compound  case  functional  remark  log10 of the defect's diffusivity in cm²/s (at 100 °C, Fermi level at the conduction band minimum, with trapping at charge 0)  log10 of the defect's diffusivity in cm²/s (at 200 °C, Fermi level at the conduction band minimum, with trapping at charge 0)  log10 of the defect's diffusivity in cm²/s (at 300 °C, Fermi level at the conduction band minimum, with trapping at charge 0)  log10 of the defect's diffusivity in cm²/s (at 400 °C, Fermi level at the conduction band minimum, with trapping at charge 0)
oxygen vacancy (V_O) in amorphous indium gallium oxide with In:Ga = 1:2  180-atom supercell, sample 3  HISS + transition-state theory with r²SCAN prefactors  a learned potential made the glass; not checked against measurements; the highest saddle's energy is only estimated  -20.6  -16.4  -13.6  -11.6